Simulation summary

crystal; symmetry; system; method; remark; ionization potential (IP) [eV]
Mo5S3Se7; Cm; 2D sheet, 1 layer; LDA; doubtful; 5.66